Computed values

We ran r²SCAN on orthorhombic MgNiIn2 in Cmcm and found that its net magnetic moment is 0.00 μB per atom.

When triclinic In2Sn17 in P1 is calculated with r²SCAN, the formation energy is 0.06 eV per atom.

We ran r²SCAN on orthorhombic ScNiAl4 in Cmcm and found that its formation energy is -0.53 eV per atom.

When RbAg3Te2 in C2/m is calculated with r²SCAN, the least direct gap in r2SCAN, from whose bands the model starts is 0.67 eV.

We ran r²SCAN on tetragonal YHO (yttrium hydride oxide) in P42/mmc and found that its net magnetic moment is 0.00 μB per atom.

We ran r²SCAN on cubic Li2MgIr in P-43m and found that its formation energy is -0.15 eV per atom.

We ran GGA-PBEsol on tetragonal CaTl2In in P4/mmm (wavelength: 633, thickness: 10) and found that its least plasma energy over polarisations is 7.59 eV, its ratio of the second-greatest to the greatest of the three principal plasma energies is 1, its reflectance at 633 nm is 85 %, its plasmonic quality −ε1/ε2 at 633 nm is 2.21, its lightness L* is 93 and its redness a* is -1.

We ran r2SCAN+rVV10 on trigonal AcCdSnH in P3m1 and found that its formation energy is -0.63 eV per atom.

When Ag2HgI4 in I-4 is calculated with r2SCAN+D4, the formation energy is -0.31 eV per atom.

When enstatite (magnesium metasilicate) is calculated with HSE, the computed least direct gap is 6.77 eV. Experimentally, MgSiO3 (Pbca) has a band gap of 8.8 eV (enstatite, 300 K, normal-incidence specular reflectance).

When trigonal Pd2GaAl2 in P-3m1 is calculated with GGA-PBEsol, the volume is 15.8 Å³ per atom.

We ran GGA-PBEsol on rhombohedral Sr2Pt in R-3m (wavelength: 633, thickness: 10) and found that its chroma C* is 17, its share of sunlight that a flat surface absorbs is 51 %, its share of daylight that a film 10 nm thick passes is 56 % and its width of the hyperbolic range of photon energy is 0.00 eV.